Relaxed structures from a DFT study of a Ge vacancy near the interface of HfO2 on Ge(001)

They can include metastable forms and reference structures, such as a clean host or a free molecule. Learned potentials proposed many of the starting structures, and made any amorphous part.

A periodic cell (Ge87H4Hf37O86), relaxed in r2SCAN:
214
Lattice="11.3521 0 0 0 11.3521 0 -0.0988 -0.4446 27.7928" pbc="T T T"
Ge 0.302 2.385 0.481
Ge 8.122 5.477 0.541
Ge 5.837 7.911 0.504
Ge 11.106 8.691 0.476
Ge 2.608 -0.004 0.649
Ge 5.076 3.173 0.628
Ge 3.253 4.932 0.613
Ge 8.806 11.195 0.701
Ge 9.806 6.969 1.689
Ge 7.058 9.739 1.716
Ge 4.171 1.332 1.934
Ge 1.423 4.039 1.931
Ge 4.154 6.838 1.908
Ge 6.889 4.034 2.028
Ge 1.274 9.836 2.019
Ge 10.054 1.348 2.086
Ge 11.267 5.555 3.157
Ge 8.46 8.368 3.242
Ge 5.639 11.183 3.191
Ge 2.759 8.348 3.278
Ge 2.746 2.634 3.438
Ge 8.454 2.699 3.356
Ge 5.597 5.553 3.436
Ge 11.33 11.224 3.534
Ge 7.027 1.221 4.696
Ge 9.88 4.191 4.701
Ge 1.329 6.919 4.675
Ge 7.053 7.007 4.747
Ge 4.213 9.798 4.674
Ge 4.173 4.095 4.787
Ge 9.825 9.765 4.766
Ge 1.388 1.284 4.911
Ge 5.639 2.678 6.133
Ge 2.751 5.523 6.14
Ge 5.628 8.414 6.141
Ge 11.293 8.35 6.115
Ge 11.276 2.77 6.176
Ge 8.475 5.595 6.152
Ge 2.843 11.19 6.202
Ge 8.413 11.207 6.157
Ge 9.826 1.327 7.529
Ge 7.041 4.144 7.537
Ge 4.185 6.966 7.51
Ge 1.362 9.764 7.539
Ge 4.251 1.294 7.601
Ge 1.361 4.152 7.616
Ge 9.89 6.994 7.592
Ge 7.019 9.819 7.608
Ge 11.258 -0.118 8.88
Ge 2.779 8.339 8.941
Ge 5.642 -0.104 9.041
Ge 2.819 2.715 9.009
Ge 8.461 2.77 8.981
Ge 5.608 5.564 8.952
Ge 11.314 5.594 9.004
Ge 8.49 8.44 9.012
Ge 1.327 1.247 10.306
Ge 4.148 9.785 10.347
Ge 7.077 1.351 10.419
Ge 4.199 4.197 10.444
Ge 9.915 4.175 10.398
Ge 1.334 7.038 10.436
Ge 7.027 7.008 10.355
Ge 9.928 9.876 10.434
Ge 2.482 10.948 11.734
Ge 0.02 2.698 11.755
Ge 5.581 2.693 11.817
Ge 8.533 5.692 11.764
Ge 5.578 8.414 11.776
Ge 8.583 0.019 11.873
Ge 2.729 5.623 11.877
Ge 0.244 8.735 11.875
Ge 3.948 1.223 13.036
Ge 7.202 4.092 13.116
Ge 6.994 9.975 13.079
Ge 1.308 4.148 13.253
Ge 4.042 7.161 13.289
Ge 10.019 7.155 13.261
Ge 10.142 1.328 13.378
Ge 5.821 5.756 14.284
Ge 5.448 -0.052 14.425
Ge 10.821 5.179 14.465
Ge 8.236 8.443 14.489
Ge 2.706 2.62 14.619
Ge 9.136 3.333 14.573
O 6.845 7.257 14.677
Ge 2.902 9.217 14.7
Ge 0.733 0.051 14.93
O 4.369 10.17 15.346
H 6.242 0.738 15.479
O 3.917 3.314 15.616
O 1.729 1.448 15.686
H 11.285 5.394 15.894
O 5.872 5.324 16.009
O 3.036 5.823 16.244
O 8.081 8.89 16.223
O 11.175 10.751 16.243
O 8.738 3.097 16.276
O 2.562 8.586 16.281
O 8.51 6.008 16.667
Hf 6.657 7.197 16.83
O -0.01 7.94 17.052
O 5.033 8.157 17.204
Hf 4.09 4.534 17.303
Hf 7.534 4.248 17.448
Hf 1.877 6.955 17.419
O 8.116 0.62 17.534
O 4.372 0.716 17.493
O 5.823 3.121 17.483
Hf 4.16 9.904 17.63
O 2.182 10.678 17.65
O 2.398 3.336 17.869
O 0.323 5.664 17.896
Hf 2.442 1.287 17.988
Hf 0.354 9.739 17.991
Hf 6.271 1.252 18.109
Hf 8.174 9.931 18.095
O 6.195 10.411 18.12
Hf 9.889 6.767 18.181
O 5.876 5.708 18.338
O 7.686 7.81 18.51
Hf 9.752 1.608 18.606
O 9.974 10.902 18.634
O 0.51 1.356 18.674
O 2.903 5.657 18.791
O 10.481 3.558 18.933
O 8.332 5.324 18.948
O 1.924 8.363 18.911
O 8.027 2.785 18.971
O 10.004 8.632 19.049
Hf 1.032 4.204 19.126
O 4.105 9.93 19.654
Hf 6.814 6.529 19.914
O 5.832 0.973 20.015
O 2.855 1.089 19.968
O 4.252 3.696 20.011
O 0.627 10.316 20.036
O 10.249 6.159 20.1
O 7.916 10.25 20.14
Hf 9.145 4.173 20.441
O 6.026 8.237 20.559
O 10.037 1.458 20.654
Hf 2.473 9.153 20.737
Hf 9.849 9.948 20.701
O 1.214 2.921 20.753
Hf 3.425 5.423 20.792
Hf 5.889 10.299 20.798
Hf 0.895 0.918 20.907
O 1.324 5.403 20.856
Hf 4.44 2.055 21.055
O 7.886 5.559 21.316
O 3.357 7.384 21.267
O 5.386 5.807 21.432
O 10.491 4.386 21.934
Hf 10.899 6.634 21.934
O 9.419 8.362 21.86
O 8.106 3.137 21.982
O 0.801 8.307 21.963
O 4.143 9.581 22.097
O 1.925 10.844 22.1
O 10.719 10.962 22.277
O 5.319 0.366 22.401
Hf 5.105 7.782 22.396
Hf 1.003 3.947 22.516
O 8.05 0.348 22.571
O 3.124 1.787 22.555
O 3.041 4.469 22.572
Hf 9.42 1.699 22.7
O 5.323 3.157 22.681
Hf 6.775 4.552 22.695
O 6.685 9.308 22.744
O 0.285 1.936 23.039
Hf 3.54 -0.122 23.413
O 9.512 6.407 23.444
O 6.711 6.762 23.354
Hf 0.576 9.731 23.407
O 0.778 5.838 23.456
Hf 8.327 8.161 23.663
Hf 6.688 -0.191 23.957
Hf 3.729 3.268 24.041
O 2.421 9.663 24.245
O 4.535 7.477 24.319
O 9.492 3.356 24.431
O 10.313 8.924 24.412
O 1.637 3.632 24.566
O 7.253 4.655 24.629
O 9.608 0.906 24.676
O 4.881 10.46 24.771
O 2.838 1.358 24.939
O 8.001 9.871 24.914
O 6.957 1.529 25.039
Hf 0.85 1.672 25.025
O 4.686 4.742 24.99
O 0.375 -0.316 25.087
Hf 9.231 5.345 25.095
Hf 5.994 6.289 25.278
Hf 1.372 5.679 25.412
O 8.044 7.017 25.489
Hf 3.596 8.797 25.621
Hf 9.797 10.476 25.608
Hf 8.579 2.245 25.839
O 2.154 7.425 25.838
O 10.923 5.675 26.109
O 10.965 2.278 26.635
O 5.205 7.793 26.663
O 8.565 4.081 26.943
O 2.429 4.712 26.863
O 8.644 0.413 27.034
H 5.46 2.316 27.023
H 0.4 7.894 26.991
O 3.261 9.886 27.274
O 6.657 6.012 27.622
O 9.904 9.61 27.61
O 1.405 0.748 27.655

A periodic cell (Ge87H4Hf37O86), relaxed in r2SCAN:
214
Lattice="11.3521 0 0 0 11.3521 0 -0.0988 -0.4446 27.7928" pbc="T T T"
Ge 0.311 2.364 0.487
Ge 8.121 5.467 0.541
Ge 5.838 7.897 0.506
Ge 11.11 8.673 0.493
Ge 5.073 3.154 0.635
Ge 3.254 4.917 0.614
Ge 8.823 11.176 0.696
Ge 2.611 11.326 0.671
Ge 9.804 6.949 1.709
Ge 7.069 9.72 1.722
Ge 1.431 4.018 1.941
Ge 4.161 6.816 1.917
Ge 4.181 1.313 1.954
Ge 6.892 4.015 2.031
Ge 1.278 9.807 2.038
Ge 10.064 1.323 2.095
Ge 11.271 5.526 3.179
Ge 5.652 11.159 3.213
Ge 2.762 8.315 3.3
Ge 8.461 8.348 3.265
Ge 8.457 2.672 3.366
Ge 2.751 2.612 3.46
Ge 5.599 5.529 3.451
Ge 11.334 11.195 3.552
Ge 7.051 1.189 4.727
Ge 9.89 4.149 4.722
Ge 1.34 6.879 4.706
Ge 4.218 9.77 4.692
Ge 4.18 4.072 4.816
Ge 7.05 6.981 4.768
Ge 9.832 9.736 4.794
Ge 1.4 1.249 4.927
Ge 11.308 8.321 6.143
Ge 5.641 2.638 6.156
Ge 11.289 2.718 6.207
Ge 2.75 5.483 6.195
Ge 8.482 5.563 6.161
Ge 5.621 8.388 6.171
Ge 2.848 11.156 6.231
Ge 8.432 11.17 6.21
Ge 7.057 4.102 7.542
Ge 4.258 1.253 7.641
Ge 9.879 1.266 7.599
Ge 4.17 6.958 7.563
Ge 9.903 6.951 7.602
Ge 1.375 9.732 7.586
Ge 7.015 9.784 7.647
Ge 1.369 4.076 7.671
Ge 5.608 5.525 8.94
Ge 8.484 2.728 8.989
Ge -0.018 5.563 9.022
Ge 2.757 8.329 9.037
Ge 8.512 8.409 9.017
Ge 11.299 11.152 9.002
Ge 2.808 2.609 9.096
Ge 5.619 11.198 9.1
Ge 7.059 6.946 10.314
Ge 7.097 1.322 10.42
Ge 9.927 4.136 10.398
Ge 4.214 4.155 10.435
Ge 1.397 1.09 10.513
Ge 1.26 7.035 10.498
Ge 9.985 9.724 10.52
Ge 4.129 9.776 10.477
Ge 5.664 8.366 11.732
Ge 8.571 -0.073 11.825
Ge 0.053 2.694 11.765
Ge 5.653 2.715 11.816
Ge 2.709 5.576 11.814
Ge 8.514 5.635 11.758
Ge 0.219 8.63 12.13
Ge 2.64 10.9 12.181
Ge 4.131 1.298 13.092
Ge 7.213 4.094 13.119
Ge 4.149 7.04 13.147
Ge 7.032 9.913 13.102
Ge 9.951 7.046 13.224
Ge 9.985 1.418 13.28
Ge 1.338 4.148 13.264
Ge 5.851 5.725 14.313
Ge 5.54 -0.077 14.467
Ge 10.841 5.156 14.461
Ge 8.244 8.361 14.504
Ge 3.192 9.012 14.457
Ge 2.778 2.661 14.588
Ge 9.123 3.38 14.591
O 6.761 7.285 14.718
Ge 0.402 0.429 14.888
O 4.376 10.137 15.31
H 6.36 0.573 15.593
O 1.667 1.519 15.604
O 3.889 3.273 15.739
O 2.274 8.533 15.822
H 11.269 5.39 15.896
O 5.87 5.323 16.046
O 3.074 5.829 16.233
O 8.073 8.893 16.22
O 11.136 10.83 16.157
O 8.713 3.119 16.288
O 8.471 6.064 16.658
Hf 6.57 7.242 16.856
O -0.018 8.034 17.059
O 4.87 8.161 17.144
Hf 1.903 7.042 17.293
Hf 7.526 4.297 17.444
Hf 4.072 4.547 17.357
O 8.126 0.653 17.542
O 4.373 0.764 17.488
O 5.827 3.16 17.528
O 2.207 10.718 17.516
Hf 4.176 9.964 17.662
O 0.35 5.751 17.809
O 2.332 3.38 17.903
Hf 0.386 9.831 17.934
Hf 2.436 1.34 17.953
O 6.199 10.432 18.032
Hf 6.278 1.283 18.102
Hf 9.901 6.804 18.14
Hf 8.18 9.944 18.067
O 5.85 5.771 18.363
O 7.609 7.866 18.502
O 0.503 1.291 18.63
Hf 9.75 1.631 18.596
O 9.981 10.912 18.596
O 2.876 5.715 18.778
O 2.075 8.471 18.757
O 10.497 3.582 18.88
O 8.338 5.374 18.94
O 8.039 2.826 18.977
O 9.95 8.64 19.03
Hf 1.005 4.334 19.125
O 4.151 10.002 19.672
O 2.849 1.119 19.922
Hf 6.825 6.57 19.928
O 5.843 0.989 20.009
O 4.251 3.723 19.961
O 10.316 6.153 20.046
O 0.654 10.3 19.989
O 7.923 10.282 20.121
Hf 9.153 4.19 20.413
O 10.042 1.498 20.631
O 6.039 8.274 20.578
O 1.201 2.954 20.702
Hf 2.504 9.184 20.695
Hf 9.854 9.935 20.669
Hf 3.441 5.453 20.765
Hf 0.899 0.945 20.864
O 1.345 5.452 20.872
Hf 5.932 10.338 20.856
Hf 4.444 2.086 21.027
O 3.373 7.417 21.225
O 7.915 5.583 21.31
O 5.396 5.83 21.422
O 9.415 8.359 21.834
O 10.506 4.409 21.904
Hf 10.912 6.639 21.919
O 0.808 8.323 21.917
O 8.122 3.161 21.969
O 4.144 9.599 22.095
O 1.935 10.863 22.059
O 10.726 10.973 22.227
O 5.324 0.394 22.413
Hf 5.105 7.805 22.397
O 3.124 1.807 22.516
Hf 1.018 3.959 22.491
O 3.056 4.481 22.537
O 8.032 0.373 22.563
O 5.334 3.177 22.644
Hf 9.419 1.711 22.686
Hf 6.789 4.574 22.681
O 6.688 9.338 22.75
O 0.29 1.952 23.008
O 6.719 6.786 23.341
Hf 3.54 -0.104 23.402
O 0.786 5.846 23.443
O 9.527 6.419 23.438
Hf 0.588 9.745 23.368
Hf 8.34 8.169 23.659
Hf 6.696 -0.17 23.984
Hf 3.738 3.285 24.015
O 2.429 9.669 24.219
O 4.545 7.494 24.315
O 9.506 3.359 24.424
O 10.33 8.94 24.379
O 1.652 3.642 24.539
O 7.261 4.674 24.611
O 9.627 0.908 24.657
O 4.883 10.481 24.766
O 2.839 1.37 24.906
O 8.021 9.884 24.909
Hf 0.847 1.686 24.999
O 4.693 4.757 24.955
O 0.393 -0.303 25.051
O 6.979 1.543 25.058
Hf 9.238 5.35 25.089
Hf 6.002 6.303 25.273
Hf 1.385 5.681 25.406
O 8.054 7.032 25.475
Hf 3.594 8.807 25.619
Hf 9.824 10.478 25.601
O 2.161 7.431 25.817
Hf 8.616 2.243 25.85
O 10.933 5.671 26.093
O 10.98 2.263 26.63
O 5.2 7.79 26.663
O 8.573 4.083 26.93
O 2.436 4.716 26.858
O 8.677 0.404 27.025
H 5.457 2.298 27.03
H 0.394 7.853 27.011
O 3.258 9.891 27.265
O 6.663 6.005 27.603
O 9.921 9.594 27.597
O 1.41 0.722 27.668

A periodic cell (Ge87H4Hf37O86, charge +1, net moment 1 μB), relaxed in r2SCAN:
214
Lattice="11.3521 0 0 0 11.3521 0 -0.0988 -0.4446 27.7928" pbc="T T T"
Ge 0.387 2.451 0.471
Ge 8.196 5.514 0.531
Ge 5.902 7.939 0.505
Ge 11.11 8.792 0.455
Ge 2.69 0.07 0.613
Ge 5.165 3.227 0.649
Ge 3.345 4.995 0.596
Ge 8.792 11.315 0.689
Ge 9.859 7.03 1.683
Ge 7.107 9.791 1.724
Ge 4.244 1.382 1.939
Ge 1.501 4.107 1.915
Ge 4.228 6.882 1.929
Ge 6.975 4.091 2.047
Ge 1.331 9.908 1.975
Ge 10.121 1.406 2.066
Ge 11.337 5.616 3.157
Ge 5.699 11.228 3.212
Ge 2.813 8.411 3.266
Ge 8.522 8.42 3.251
Ge 2.819 2.696 3.437
Ge 8.537 2.751 3.372
Ge 5.674 5.599 3.458
Ge 0.039 11.271 3.518
Ge 7.112 1.26 4.714
Ge 9.965 4.237 4.718
Ge 1.401 6.973 4.683
Ge 4.275 9.838 4.69
Ge 4.252 4.136 4.807
Ge 7.129 7.052 4.768
Ge 9.902 9.807 4.775
Ge 1.458 1.328 4.902
Ge 0.016 8.396 6.14
Ge 5.711 2.708 6.156
Ge 0.008 2.804 6.195
Ge 2.829 5.576 6.155
Ge 8.555 5.635 6.173
Ge 5.697 8.451 6.162
Ge 2.903 11.229 6.214
Ge 8.493 11.235 6.184
Ge 4.33 1.306 7.626
Ge 9.923 1.343 7.559
Ge 1.463 4.179 7.63
Ge 7.12 4.176 7.555
Ge 4.26 7.011 7.55
Ge 9.974 7.024 7.623
Ge 1.441 9.799 7.579
Ge 7.102 9.838 7.639
Ge 0.002 -0.092 8.943
Ge 2.892 2.72 9.035
Ge 8.539 2.783 8.986
Ge 0.078 5.634 9.021
Ge 5.685 5.596 8.975
Ge 2.866 8.392 9.005
Ge 5.695 -0.122 9.077
Ge 8.575 8.461 9.059
Ge 1.471 1.222 10.384
Ge 7.149 1.351 10.411
Ge 10 4.206 10.373
Ge 7.092 7.033 10.405
Ge 4.3 4.19 10.453
Ge 1.424 7.079 10.496
Ge 10.059 9.849 10.497
Ge 4.179 9.853 10.47
Ge 0.103 2.732 11.723
Ge 5.691 2.688 11.838
Ge 8.632 5.686 11.766
Ge 5.686 8.484 11.839
Ge 8.615 -0.025 11.853
Ge 2.795 5.568 11.869
Ge 0.328 8.709 12.03
Ge 2.538 10.982 11.958
Ge 4.106 1.238 13.082
Ge 7.437 3.973 13.085
Ge 4.33 6.919 13.221
Ge 7.089 10.004 13.195
Ge 10.08 1.435 13.292
Ge 1.371 4.131 13.262
Ge 10.095 7.115 13.254
Ge 6.113 5.571 14.228
Ge 5.5 -0.071 14.531
Ge 10.933 5.188 14.51
Ge 8.357 8.41 14.499
Ge 2.778 2.615 14.591
O 7.002 7.16 14.641
Ge 9.264 3.342 14.689
Ge 0.319 0.383 14.994
O 4.437 10.174 15.356
Ge 3.722 7.479 15.53
H 6.309 0.798 15.552
O 1.677 1.428 15.604
O 3.811 3.393 15.73
H 0.054 5.457 15.927
O 5.991 5.238 15.99
O 11.026 10.74 16.216
O 3.104 5.979 16.337
O 8.122 8.793 16.261
O 8.805 3.029 16.394
O 2.524 8.487 16.355
O 8.52 5.937 16.72
O 4.984 8.004 16.71
Hf 6.802 7.101 16.771
O 11.197 7.967 17.142
O 4.199 0.683 17.341
Hf 3.98 9.939 17.339
O 8.008 0.562 17.51
O 5.756 3.083 17.52
Hf 7.509 4.173 17.485
Hf 4.069 4.42 17.487
Hf 1.625 6.987 17.594
O 2.023 10.622 17.627
Hf 6.113 1.127 17.923
Hf 2.262 1.261 17.911
O 2.32 3.332 17.893
O 0.14 5.663 18.03
O 6.042 10.282 18.042
Hf 0.166 9.788 18.103
Hf 8.107 9.891 18.142
O 0.309 1.496 18.233
O 5.743 5.705 18.318
Hf 9.747 6.807 18.336
Hf 9.654 1.637 18.541
O 7.578 7.758 18.525
O 9.844 10.959 18.73
O 2.735 5.658 18.813
O 7.949 2.776 19.03
O 8.213 5.308 18.992
O 1.595 8.314 19.048
O 10.355 3.556 19.061
O 9.813 8.719 19.088
Hf 0.905 4.13 19.165
O 3.926 9.801 19.465
O 5.627 0.946 19.815
O 4.175 3.754 19.837
O 2.733 1.072 19.874
Hf 6.67 6.45 19.931
O 7.692 10.272 20.1
O 0.566 10.448 20.081
O 10.059 6.187 20.26
Hf 8.974 4.112 20.523
O 5.92 8.185 20.504
Hf 5.657 10.247 20.555
O 10.098 1.316 20.663
O 1.199 2.891 20.76
Hf 3.303 5.46 20.796
Hf 2.402 9.172 20.753
Hf 4.349 2.081 20.9
O 1.151 5.404 20.892
Hf 9.591 10.342 20.907
Hf 0.932 0.889 21.111
O 3.281 7.39 21.285
O 7.703 5.458 21.365
O 5.259 5.798 21.463
Hf 10.916 6.782 21.948
O 9.483 8.565 21.93
O 10.367 3.962 21.951
O 4.151 9.582 22.001
O 7.978 3.041 22.073
O 0.861 8.33 22.064
O 1.988 10.789 22.126
O 5.37 0.346 22.222
O 10.855 -0.319 22.419
O 8.336 0.164 22.375
O 3.085 1.731 22.445
Hf 5.102 7.77 22.407
O 5.245 3.094 22.508
Hf 0.926 3.939 22.549
O 2.969 4.408 22.477
Hf 9.532 1.834 22.747
O 6.7 9.223 22.723
Hf 6.651 4.495 22.806
O 0.365 1.932 23.133
Hf 3.631 -0.121 23.368
O 9.501 6.422 23.369
O 6.714 6.727 23.363
O 0.672 5.792 23.466
Hf 0.603 9.748 23.517
Hf 8.335 8.188 23.646
Hf 6.778 -0.205 23.719
Hf 3.736 3.235 23.937
O 4.554 7.487 24.326
O 2.479 9.778 24.306
O 9.566 3.384 24.434
O 10.343 8.945 24.495
O 1.706 3.658 24.572
O 4.868 4.729 24.639
O 9.525 0.957 24.654
O 7.353 4.604 24.707
O 5.002 10.461 24.651
O 6.941 1.577 24.752
O 2.993 1.397 24.891
O 8.006 9.908 24.853
O 0.36 -0.246 25.148
Hf 0.998 1.677 25.142
Hf 9.309 5.37 25.075
Hf 6.068 6.308 25.285
Hf 1.417 5.712 25.414
O 8.083 7.024 25.462
Hf 3.656 8.829 25.62
Hf 9.756 10.547 25.608
Hf 8.446 2.321 25.743
O 2.161 7.492 25.75
O 10.982 5.7 26.133
O 11.083 2.365 26.624
O 5.243 7.793 26.657
O 2.642 4.835 26.789
O 8.638 4.109 26.938
H 0.338 7.995 26.936
O 8.57 0.519 26.997
H 5.555 2.389 27.033
O 3.363 9.951 27.25
O 1.546 0.871 27.574
O 6.712 6.033 27.602
O 9.889 9.72 27.6

A periodic cell (Ge87H4Hf37O86, charge +1, net moment 1 μB), relaxed in r2SCAN:
214
Lattice="11.3521 0 0 0 11.3521 0 -0.0988 -0.4446 27.7928" pbc="T T T"
Ge 0.369 2.418 0.506
Ge 8.189 5.502 0.54
Ge 5.888 7.924 0.498
Ge 11.15 8.739 0.482
Ge 2.675 0.03 0.638
Ge 5.153 3.2 0.634
Ge 3.321 4.971 0.588
Ge 8.827 11.261 0.702
Ge 9.872 6.996 1.695
Ge 7.118 9.758 1.721
Ge 4.247 1.351 1.935
Ge 1.504 4.073 1.931
Ge 4.231 6.847 1.929
Ge 6.971 4.054 2.038
Ge 1.351 9.861 2.015
Ge 10.12 1.368 2.096
Ge -0.007 5.581 3.167
Ge 5.712 11.202 3.204
Ge 2.834 8.365 3.286
Ge 8.532 8.389 3.253
Ge 2.83 2.663 3.442
Ge 8.535 2.719 3.376
Ge 5.682 5.564 3.454
Ge 0.054 11.239 3.537
Ge 7.115 1.23 4.716
Ge 9.97 4.205 4.718
Ge 1.412 6.934 4.692
Ge 4.295 9.808 4.689
Ge 4.263 4.105 4.81
Ge 7.141 7.016 4.765
Ge 9.912 9.775 4.781
Ge 1.471 1.301 4.912
Ge 0.034 8.363 6.142
Ge 5.729 2.68 6.16
Ge 0.015 2.778 6.197
Ge 2.845 5.54 6.162
Ge 8.57 5.604 6.177
Ge 5.72 8.422 6.162
Ge 2.923 11.198 6.211
Ge 8.505 11.208 6.18
Ge 4.278 6.986 7.542
Ge 4.348 1.274 7.617
Ge 9.922 1.325 7.554
Ge 1.472 4.151 7.632
Ge 7.134 4.153 7.562
Ge 9.99 6.996 7.622
Ge 1.46 9.772 7.571
Ge 7.123 9.808 7.637
Ge 0.008 -0.115 8.915
Ge 2.922 2.694 9.023
Ge 8.545 2.754 9.005
Ge 0.092 5.603 9.027
Ge 5.709 5.58 8.98
Ge 2.891 8.365 8.997
Ge 5.722 -0.146 9.07
Ge 8.604 8.432 9.062
Ge 1.474 1.205 10.34
Ge 7.145 1.319 10.427
Ge 4.308 4.18 10.44
Ge 10.02 4.176 10.382
Ge 7.117 7.018 10.413
Ge 1.443 7.067 10.486
Ge 4.229 9.807 10.454
Ge 10.053 9.862 10.48
Ge 0.133 2.682 11.728
Ge 5.66 2.66 11.837
Ge 8.657 5.662 11.777
Ge 8.642 -0.025 11.883
Ge 2.824 5.562 11.869
Ge 5.732 8.465 11.87
Ge 2.56 10.95 11.875
Ge 0.355 8.734 11.979
Ge 4.031 1.247 13.109
Ge 7.435 3.929 13.087
Ge 1.394 4.125 13.24
Ge 4.373 6.893 13.232
Ge 7.108 10.009 13.239
Ge 10.205 1.314 13.297
Ge 10.116 7.135 13.266
Ge 6.149 5.534 14.266
Ge 5.521 0.013 14.516
Ge 10.931 5.162 14.466
Ge 9.341 3.241 14.552
Ge 8.354 8.382 14.566
Ge 2.745 2.654 14.692
O 7.068 7.083 14.704
Ge 0.474 0.246 15.16
O 4.455 10.296 15.374
H 6.301 0.956 15.476
Ge 3.791 7.516 15.519
O 1.613 1.61 15.737
O 3.815 3.434 15.793
H 0.023 5.374 15.903
O 6.068 5.163 16.029
O 8.996 2.876 16.297
O 2.604 8.55 16.323
O 8.209 8.67 16.346
O 3.18 6.046 16.368
O 10.78 0.052 16.597
O 5.09 8.099 16.614
O 8.565 5.849 16.813
Hf 6.775 7.017 16.866
O 11.27 8.171 17.093
O 7.974 0.354 17.229
Hf 3.993 10.011 17.335
O 4.245 0.742 17.437
Hf 7.613 4.027 17.361
O 1.999 10.71 17.518
O 5.796 3.103 17.551
Hf 4.085 4.464 17.567
Hf 1.677 7.115 17.58
O 2.232 3.386 17.941
O 0.19 5.773 17.86
Hf 6.235 1.147 17.973
Hf 2.329 1.333 18.005
Hf 9.774 1.56 18.028
Hf 9.826 6.969 18.146
O 6.01 10.271 18.146
Hf 8.082 9.891 18.168
Hf 0.138 9.998 18.2
O 5.595 5.89 18.334
O 7.659 7.639 18.576
O 0.426 1.262 18.731
O 8.021 2.394 18.738
O 10.358 3.498 18.817
O 2.717 5.709 18.81
O 9.678 -0.223 18.939
O 1.593 8.401 19.046
O 9.805 8.859 18.98
O 7.905 4.894 19.066
Hf 0.842 4.289 19.151
O 3.854 9.814 19.444
O 4.208 3.785 19.809
O 5.686 0.974 19.853
O 2.808 1.129 19.938
O 10.042 6.306 19.985
Hf 6.707 6.38 19.972
O 7.628 10.218 20.13
O 0.481 10.401 20.149
Hf 9.023 3.864 20.463
O 5.947 8.171 20.528
Hf 5.594 10.241 20.499
O 1.206 3.022 20.728
Hf 3.308 5.483 20.788
Hf 2.357 9.17 20.791
O 10.086 1.706 20.866
Hf 4.407 2.117 20.935
O 1.176 5.534 20.856
Hf 0.808 1.009 20.971
Hf 9.502 10.28 20.956
O 3.293 7.399 21.298
O 7.838 5.4 21.363
O 5.292 5.78 21.462
O 10.405 4.45 21.791
Hf 10.798 6.693 21.836
O 9.398 8.494 21.871
O 0.786 8.299 22.02
O 4.139 9.602 21.977
O 8.015 2.996 22.067
O 1.92 10.864 22.087
O 5.354 0.358 22.245
O 10.779 -0.277 22.398
O 8.302 0.058 22.401
Hf 5.105 7.775 22.398
O 3.134 1.788 22.465
Hf 0.89 4.022 22.53
O 2.938 4.452 22.485
O 5.258 3.156 22.556
Hf 9.444 1.683 22.792
Hf 6.722 4.513 22.779
O 6.675 9.193 22.831
O 0.305 2.018 23.054
Hf 3.574 -0.09 23.337
O 9.482 6.446 23.396
O 6.694 6.697 23.355
Hf 0.595 9.746 23.442
O 0.662 5.849 23.468
Hf 8.323 8.184 23.692
Hf 6.712 -0.255 23.769
Hf 3.665 3.255 23.954
O 2.491 9.685 24.188
O 4.544 7.491 24.325
O 9.621 3.412 24.434
O 10.33 8.939 24.441
O 1.639 3.677 24.566
O 7.239 1.527 24.684
O 7.333 4.622 24.696
O 4.945 10.529 24.683
O 9.814 0.968 24.758
O 4.776 4.718 24.78
O 2.84 1.387 24.852
O 8.043 9.943 24.895
Hf 0.823 1.67 25.04
Hf 9.281 5.392 25.076
O 0.454 -0.347 25.156
Hf 6.016 6.283 25.275
Hf 1.369 5.719 25.403
O 8.05 7.043 25.479
Hf 3.61 8.817 25.602
Hf 9.831 10.487 25.636
Hf 8.646 2.301 25.809
O 2.14 7.488 25.784
O 10.943 5.727 26.146
O 11.018 2.335 26.672
O 5.21 7.779 26.662
O 2.552 4.825 26.822
O 8.637 4.106 26.948
O 8.629 0.472 27.024
H 5.552 2.348 27.027
H 0.416 7.959 26.978
O 3.319 9.943 27.234
O 6.708 6.022 27.617
O 9.935 9.664 27.627
O 1.48 0.8 27.659
